## NaF(100) deposited on CdTe(100)
r2SCAN+rVV10 results
W_sep: 0.312 J m⁻²
minimum distance across the interface d_min: 2.38 Å
interface dipole: -1.36 eV

## R-3m Ba3Nb2O8(01-12) on P4/nmm BaHfN2(001)
r2SCAN+rVV10 results
W_sep: 0.701 J m⁻²
minimum distance across the interface d_min: 2.53 Å
interface dipole: 0.434 eV